Simulation summary

r2SCAN+D3(BJ) predicts that Zr_Ti (site 2 of 4) in rhombohedral Ti7C3N4 (#166) (4.76% Zr doping) has a density of states within about 0.4 eV of the Fermi level of 0.316 states/eV per atom.

SCAN+rVV10 predicts that O_S (next to 1 Nb and 2 Ta) in orthorhombic TaNb2WS8 (#25) (1 of 16 replaced) has a density of states within about 0.4 eV of the Fermi level of 0.456 states/eV per atom.